r²SCAN predicts that V2SiO5 in I41/amd has a density of 3.90 g/cc, an energy relative to the most stable decomposition products of 6 meV per atom and an E_coh of 6.31 eV/atom.

anisotropic Eliashberg theory in r2SCAN predicts that TaTc in Pm-3m has an anisotropic Migdal–Eliashberg critical temperature Tc calculated with r²SCAN of 0.0 K.

r2SCAN+rVV10 predicts that Mg4TeS3 in R3m has a G of 18 GPa and a modulus of elasticity in tension of 49 GPa.

a model fitted to full electron-phonon transport (PBEsol, on bands fitted to HSE06's) predicts that sphalerite ZnSe has a maximum n-type power factor (direction-averaged, from a model fitted to full matrix elements) of 5.3 μW/(cm K²).

r²SCAN predicts that Zr4GeC3 in P63/mmc has a mean atomic volume of 14.8 Å³ per atom.

Boltzmann equation in r2SCAN predicts that Ho2C2Te in C2/m (temperature: 300, grain: 20) (remark: without scattering by electrons; metallic, and in good metals electrons carry most of the heat; the lattice part leaves out scattering by electrons, so may be too high) has a directionally averaged lattice thermal conductivity κL at 300 K from the r2SCAN phonon BTE of 6.70 W/(m·K), a smallest eigenvalue of the κL tensor at 300 K (r2SCAN-BTE) of 5.98 W/(m·K), a lattice thermal conductivity anisotropy ratio κ_max/κ_min at 300 K (BTE, r2SCAN) of 1.26 and a mean phonon thermal conductivity κph at 300 K and 20 nm grain size calculated with the r2SCAN functional of 3.09 W/(m·K).

r2SCAN+rVV10 gives Zr3GeSi in Cmmm a mean atomic volume of 19.0 Å³ per atom.

HSE06 predicts that ZnAlSbTe in P3m1 has a net magnetization of 0.00 Bohr magnetons per atom.

GIPAW in r2SCAN-L, on the structure from r2SCAN gives CuPS3 in P42/mnm a ³¹P isotropic chemical shift δ_iso of 61 ppm and a largest ³¹P magnetic shielding span (σ33 − σ11) of 361 ppm.

HSE06 gives CuHg2AlTe4 in Pmn21 a calculated Eg^dir of 1.01 eV, a calculated electronic band gap Eg with SOC included of 0.76 eV, a density of 6.66 g/cc and an energy relative to the most stable decomposition products of 11 meV per atom.

HSE06 predicts that Mg4ZnO5 in C2/m has a net magnetization of 0.00 Bohr magnetons per atom.

LDA gives BaIn2Bi in Cmcm a heat of formation of -0.51 eV/atom.